Compound, Case, Method, Remark, Overall reaction energy per atom removed [eV]
"α-AlF₃(011̄2), six-coordinated site", "reaction Al* + 3 F* + 3 HCl(g) → Al vacancy + AlCl3(g) + 3 HF(g) at a top Al atom (originally bonded to 6 F), cell area 1.92 nm²", r2SCAN+rVV10, this method missed its lab check on which materials etch, 6.43